{"formula": "amorphous InGaZnO4", "case": "In atom (bonded to 5 O; to 6 O without the defect; 2.57 Å from the defect) at an O vacancy (charge 0; the missing O was bonded to 3 In and 1 Ga; nearest metals Ga at 1.8 Å, In at 2.0 Å, In at 2.3 Å, In at 2.6 Å and Ga at 3.6 Å)", "xc": "DFT-r2SCAN", "remark": "not checked against measurements; a learned potential made the glass; it may ionize in a larger cell; with the core hole its sign may differ", "initial-state In 1s core-level binding energy shift relative to the In average in the defect-free film [eV]": 0.40, "initial-state In 1s core-level binding energy shift relative to the same atom in the defect-free structure [eV]": 0.04}